tetragonal NiRh4Al3 [No. 123]; r2SCAN; mean Bader atomic volume of nickel: 10.5 Å³; mean Bader atomic volume of rhodium: 19.7 Å³; mean Bader atomic volume of aluminum: 5.0 Å³